Calculated properties

formula; case; functional; remark; Co 3d character of the excess-electron orbital in the relaxed anion [%]; Co 4s character of the excess-electron orbital in the relaxed anion [%]; RMS radius of the excess-electron orbital in the relaxed anion [angstrom]
gaseous Co(vtms)(CO)(NO); name: carbonyl(nitrosyl)(vinyltrimethylsilane)cobalt; ωB97M-V//ωB97X-D3(BJ); spin-contaminated; 86; 6; 1.1